Computed values

crystal, symmetry, case, functional, remark, result, observed
Hf3ScN, Cmcm, -, PBE, "doubtful: the average over energy may be far from the value at the Fermi level itself, and can even change the other way", "near-Fermi-level density of states (DOS, window half-width ≈ 0.4 eV) 0.668 states/eV per atom", -
Ag3PS3, R3c, -, PET-OMat-S (machine-learned potential), -, E_f -0.1 eV per atom, -
rhombohedral elemental antimony(11-20) slab, R-3m, slab thickness = 17.5 Å, PBE, -, "near-Fermi-level density of states (DOS, window half-width ≈ 0.2 eV) 0.339 states/eV per atom", -
EuOs4Sb12, Im-3, -, PBE, -, length of lattice vector a 9.433 angstrom, a = 9.319 Å (filled skutterudite)
GeSi7, P-43m, "neutral Li interstitial, 32-atom cell", PBE, -, calculated largest energy gap near the Fermi level 0.367 eV; calculated E_LUMO − E_HOMO 0.000 eV, -
ordered ZnS0.5Se0.5, P-4m2, "Bi substitutional on Se, -0.8% biaxial strain in the (001) plane, 1/8 doping", PBEsol, "doubtful: the moment doesn't fit the electron count, so bands are partly filled on this k-mesh", net spin magnetic moment per cell 0.554 μ_B; maximum spin magnetic moment on a single atom 0.141 μ_B, -
zincblende gallium(III) nitride(110) slab, -, slab thickness = 9.6 Å, vdW-DF, -, valence band maximum below the vacuum level 5.8 eV, GaN (P63mc): ionisation energy 7.5 eV (p-type; sum of electron affinity and band gap)
Hf3SSe5, Cm, -, r2SCAN+D3(BJ)-ATM, -, hole effective mass mh* harmonically averaged over directions 0.341 m_e, -
Sn3SiO8, Cmmm, "neutral O vacancy (next to 1 Si), 24-atom cell", PBE, doubtful: the result may have an error that comes from the set-up or the analysis, mean outward displacement of first-shell atoms from the defect site 0.242 angstrom, -
Hf3ZrS2Se4Te2, -, sheet, r2SCAN, -, mixing enthalpy ΔH_mix with respect to Hf2SSe2Te and Zr2SSe2Te in the same 2D structure -0.251 meV atom⁻¹, -
CdSrF4, P4/mmm, -, PBEsol, -, static dielectric constant κ 8, -
phenacite-type germanium(IV) nitride, -, "neutral N self-interstitial, 28-atom supercell", PBEsol, -, maximum displacement of a host atom from its unrelaxed position 0.805 angstrom, -